rev-vdW-DF2 gives adsorbed MoO₃ on Mo(110) (remark: this method missed its lab check on binding energies; some starts fell apart, so it may be short-lived) a ΔG of adsorption at 200 °C and a pressure of 10 Pa, harmonic adsorbate model of -4.80 eV, a ΔG of adsorption at 300 °C and a pressure of 10 Pa, harmonic adsorbate model of -4.52 eV and a ΔG of adsorption at 400 °C and a pressure of 10 Pa, harmonic adsorbate model of -4.24 eV. r2SCAN+rVV10//rev-vdW-DF2 gives adsorbed BCl₃ on Ru(0001) (remark: the same calculation in rev-vdW-DF2 missed its lab check on binding energies) a ΔG of adsorption at 200 °C and a pressure of 10 Pa, harmonic adsorbate model of -0.82 eV, a ΔG of adsorption at 300 °C and a pressure of 10 Pa, harmonic adsorbate model of -0.58 eV and a ΔG of adsorption at 400 °C and a pressure of 10 Pa, harmonic adsorbate model of -0.34 eV. optB88-vdW//rev-vdW-DF2 gives HBr adsorbed on the Si-terminated (112) surface of tetragonal WSi₂ (remark: the same calculation in rev-vdW-DF2 missed its lab check on binding energies) a ΔG of adsorption at 200 °C and a pressure of 10 Pa, harmonic adsorbate model of 0.67 eV, a ΔG of adsorption at 300 °C and a pressure of 10 Pa, harmonic adsorbate model of 0.87 eV and a ΔG of adsorption at 400 °C and a pressure of 10 Pa, harmonic adsorbate model of 1.07 eV. r2SCAN+rVV10//rev-vdW-DF2 predicts that AlH2F adsorbed on Al-terminated γ-TiAl(110) (remark: the same calculation in rev-vdW-DF2 missed its lab check on binding energies; a bond is so stretched that an adsorbate may be little more than its pieces; the slab's lower magnetic state isn't used) has a ΔG of adsorption at 200 °C and a pressure of 10 Pa, harmonic adsorbate model of -1.00 eV, a ΔG of adsorption at 300 °C and a pressure of 10 Pa, harmonic adsorbate model of -0.74 eV and a ΔG of adsorption at 400 °C and a pressure of 10 Pa, harmonic adsorbate model of -0.49 eV. optB88-vdW//rev-vdW-DF2 gives SiClI3 adsorbed on Si-terminated NbSi2(10-12) (remark: the same calculation in rev-vdW-DF2 missed its lab check on binding energies) a ΔG of adsorption at 200 °C and a pressure of 10 Pa, harmonic adsorbate model of 0.45 eV, a ΔG of adsorption at 300 °C and a pressure of 10 Pa, harmonic adsorbate model of 0.72 eV and a ΔG of adsorption at 400 °C and a pressure of 10 Pa, harmonic adsorbate model of 0.98 eV. RPBE//rev-vdW-DF2 gives MoOI₄ adsorbed on the Si-terminated (112) surface of tetragonal MoSi₂ (remark: the same calculation in rev-vdW-DF2 missed its lab check on binding energies; the surface itself rearranges; some starts fell apart, so it may be short-lived) a ΔG of adsorption at 200 °C and a pressure of 10 Pa, harmonic adsorbate model of -0.93 eV, a ΔG of adsorption at 300 °C and a pressure of 10 Pa, harmonic adsorbate model of -0.64 eV and a ΔG of adsorption at 400 °C and a pressure of 10 Pa, harmonic adsorbate model of -0.34 eV. RPBE//rev-vdW-DF2 gives AlBr₃ on Al/Sc-terminated Al₃Sc(111) (remark: the same calculation in rev-vdW-DF2 missed its lab check on binding energies) a ΔG of adsorption at 200 °C and a pressure of 10 Pa, harmonic adsorbate model of 0.20 eV, a ΔG of adsorption at 300 °C and a pressure of 10 Pa, harmonic adsorbate model of 0.45 eV and a ΔG of adsorption at 400 °C and a pressure of 10 Pa, harmonic adsorbate model of 0.70 eV. RPBE//rev-vdW-DF2 gives Co(CO)₄ on Al/Co-terminated CoAl(110) (remark: the same calculation in rev-vdW-DF2 missed its lab check on binding energies; some starts fell apart, so it may be short-lived) a ΔG of adsorption at 200 °C and a pressure of 10 Pa, harmonic adsorbate model of -0.95 eV, a ΔG of adsorption at 300 °C and a pressure of 10 Pa, harmonic adsorbate model of -0.65 eV and a ΔG of adsorption at 400 °C and a pressure of 10 Pa, harmonic adsorbate model of -0.36 eV.